DFT results

With DFT-PBEsol, we obtain for rhombohedral KPrS₂ [R3̄m, rhombohedral] a bulk modulus B0 of 41 GPa. Calculations on rhombohedral Ga₄Al₃N₂As₅ [R3m, rhombohedral] with PET-OMAD-S (machine-learned potential) (remark: without LO-TO splitting) yield an ω_max(Γ) of 704 1/cm. With HSE06+D3(BJ), we obtain for orthorhombic NOF [P2₁2₁2₁, orthorhombic] (remark: doubtful: it relaxed to a cell whose proportions differ from the given one's by over 8%) a bulk modulus B0 of 4 GPa. Calculations on hexagonal ScLuZr₆ [P6̄m2, hexagonal] with PET-OMat-S (machine-learned potential) yield a volume per atom of 24.0 Å³/atom.